Task: estimate the r²SCAN result for monoclinic Zr9N11 [P2/m].
Answer: net moment 0.00 μB per atom

Q: What does r²SCAN give for the (001) surface of tetragonal CaNiGe [P4/nmm] (no spin)?
A: The surface energy is 0.51 J/m².

Task: estimate the r2SCAN+rVV10 result for the (111) surface of tetragonal Mg8MoCd7Sn16As32 [P-4].
Answer: surface energy 0.72 J/m²

Q: What does HSE give for La31IrO48 [R-3]?
A: The energy of formation is -3.42 eV per atom.